crystal	symmetry	method	remark	mixing energy relative to Ga3AlPAs3 and Ga3AlPBi3 in the Pmm2 structure [meV/atom]
orthorhombic AlAsBi2Ga3P	Pmm2, #25	HSEsol+SOC	doubtful: it includes the strain energy of another functional's geometry	56.18